crystal  space group  system  functional  remark  Huang Rhys factor (charge +2, from the geometry of charge +1)  effective phonon energy (charge +2, along the +2/+1 configuration coordinate) [meV]  Huang Rhys factor (charge +1, from the geometry of charge +2)  effective phonon energy (charge +1, along the +2/+1 configuration coordinate) [meV]  emission width at 0 K (electron capture at charge +2) [eV]
wurtzite GaN  P63mc  As on N's site next to B on Ga's site, net spin 0 μB at charge +2 and 1 μB at charge +1  HISS  one vibration describes it poorly; such values missed their lab check  25  36  52  42  0.47